Simulation summary

Formula & Symmetry & Method & Remark & Bulk-to-shear modulus ratio & P-wave velocity V$_{P}$ [km s⁻¹] & Shear sound velocity [km s⁻¹] & Debye velocity [km s⁻¹] & Debye temperature θ$_{D}$ [K] & Minimal lattice thermal conductivity (k$_{min}$) [W/mK] \\
\hline
LaYNi$_{2}$Ge$_{4}$ & Amm2, No. 38 & r²SCAN & metallic, and in good metals electrons carry most of the heat & 2.04 & 4.92 & 2.68 & 2.99 & 337 & 0.82 \\
Y4MgZn2Ga & R-3m & r²SCAN & metallic, and in good metals electrons carry most of the heat & 1.72 & 4.60 & 2.63 & 2.92 & 303 & 0.66 \\
TiRh5Al4 & P4/mmm & r²SCAN & metallic, and in good metals electrons carry most of the heat & 2.06 & 6.53 & 3.54 & 3.95 & 494 & 1.3 \\
Y$_{4}$MgS$_{2}$ & Cmcm, No. 63 & r2SCAN+rVV10 & metallic, and in good metals electrons carry most of the heat & 1.88 & 5.22 & 2.91 & 3.24 & 329 & 0.71 \\
Ni5ZnB2 & Immm & r²SCAN & metallic, and in good metals electrons carry most of the heat & 2.52 & 6.19 & 3.15 & 3.53 & 489 & 1.5 \\
K$_{2}$FeF$_{5}$ & C2/m, No. 12 & r2SCAN+U & - & 1.77 & 4.69 & 2.66 & 2.96 & 358 & 0.92 \\
Ca$_{5}$YMg$_{6}$ & Immm, No. 71 & r²SCAN & metallic, and in good metals electrons carry most of the heat & 1.63 & 5.19 & 3.02 & 3.35 & 318 & 0.64 \\
Ni2As2O7 & P1 & r2SCAN+U & - & 2.11 & 6.28 & 3.38 & 3.78 & 499 & 1.4 \\
NaNiFeF$_{6}$ & P$\bar{3}$1c, No. 163 & r2SCAN+U & - & 1.97 & 4.68 & 2.57 & 2.87 & 367 & 1.0 \\
NiNb$_{2}$O$_{6}$ & P321, No. 150 & r2SCAN+U & - & 2.12 & 7.53 & 4.05 & 4.52 & 605 & 1.8 \\
ordered W$_{0.25}$Mo$_{0.75}$ & Cmcm, No. 63 & r²SCAN & metallic, and in good metals electrons carry most of the heat & 2.08 & 6.12 & 3.31 & 3.69 & 439 & 1.1 \\
Ti$_{4}$MnSb$_{2}$ & I4/mcm, No. 140 & r²SCAN & metallic, and in good metals electrons carry most of the heat & 1.43 & 5.16 & 3.11 & 3.43 & 382 & 0.89 \\
NiRhSe4 & P2/m & r2SCAN+rVV10 & metallic, and in good metals electrons carry most of the heat & 2.56 & 3.78 & 1.91 & 2.14 & 240 & 0.60 \\
La$_{2}$NiGaO$_{6}$ & C2/m, No. 12 & r2SCAN+U & - & 2.62 & 5.91 & 2.97 & 3.33 & 438 & 1.3 \\
Rb$_{3}$Ta$_{2}$AsS$_{11}$ & Cc, No. 9 & r2SCAN+rVV10 & - & 1.75 & 3.01 & 1.72 & 1.91 & 192 & 0.41 \\
Ca$_{4}$CuIn$_{3}$ & P4/mmm, No. 123 & r²SCAN & metallic, and in good metals electrons carry most of the heat & 1.85 & 3.89 & 2.18 & 2.43 & 242 & 0.51 \\